First-principles data

SnGeTe2 (Cm) by rSCAN => energy of formation -0.14 eV per atom
ruthenium cobalt nickel silicide (RuCo$_{2}$Ni$_{2}$Si$_{10}$) (R3m) by PBEsol => energy of formation -0.50 eV per atom
LiFeAs$_{2}$O$_{7}$ (C2) by PBE+U => energy of formation -1.83 eV per atom
ordered Hf$_{0.8}$Zr$_{0.2}$C (I4/mmm) by WC (remark: doubtful: it includes the strain energy of another functional's geometry) => energy of formation -1.00 eV per atom
ordered Mg$_{0.25}$Zn$_{0.75}$S$_{0.75}$Te$_{0.25}$ (P3m1) by PBE+D3(BJ) (remark: doubtful: it includes the strain energy of another functional's geometry) => energy of formation -0.85 eV per atom
NaYO2 (R-3m) by MACE-MPA-0 (machine-learned potential) => energy of formation -2.92 eV per atom
ZrSi$_{6}$C$_{7}$ (I$\bar{4}$m2) by PET-OMat-S (machine-learned potential) => energy of formation -0.16 eV per atom
Mg$_{2}$PBr (R3m) by PBE+D3(BJ) => energy of formation -0.79 eV per atom